Formula	System	Functional	Remark	Quadrupole coupling C_Q of ⁷¹Ga [MHz]
low-density amorphous structure of InGaZnO4 at 4.75 grams per cubic centimetre	Ga atom (bonded to 4 O; 2.33 Å from the defect) at interstitial H (charge -1; as a hydroxyl; nearest metals Ga at 2.3 Å, In at 2.6 Å, Zn at 3.0 Å, Ga at 3.1 Å and In at 3.1 Å)	LAK on r2SCAN geometries	such values missed their lab check; a learned potential made the glass; metals trap two of the electrons, and in HSE06 such forms are almost never as stable as charge +1	7.2